{"formula": "P63/mmc Tl(10-10) grown on Pm-3m LiTl(110)", "xc": "r2SCAN+rVV10", "interface separation energy [J m-2]": 0.912, "shortest film–substrate distance [Å]": 2.81, "ΔΦ (Tl relative to LiTl) [eV]": -0.00398}
{"formula": "HfSeS/Mo0.25W0.75Se2 bilayer", "xc": "r2SCAN+rVV10", "adhesion energy [meV/Å^2]": 15.6, "interlayer distance [Å]": 3.42, "interface dipole energy [eV]": 0.0528}
{"formula": "P42/mnm ZnF2(101)/I-4 InPS4(100) heterostructure", "xc": "r2SCAN+rVV10 with HSE06 band edges", "ΔEv (ZnF2 relative to InPS4) [eV]": -2.71, "ΔEc (ZnF2 relative to InPS4) [eV]": -0.0234}
{"formula": "Ag(001) on Li2CO3(001) (zabuyelite structure)", "xc": "r2SCAN+rVV10", "interfacial distance [Å]": 2.54}